{"compound": "tetragonal Ti2WSi2", "space_group": "P4/mbm", "method": "HSE06 hybrid DFT", "formation energy [eV per atom]": -0.74}